Co₄S₃Se₅ [R3, no. 146]
functional: r2SCAN meta-GGA
remark: doubtful: the cells may be in different spin or electronic states, so their differences needn't come from the stated change
energy relative to the composition-weighted average of CoS₂ and CoSe₂ in their Pa3̄ forms: 58.47 meV/atom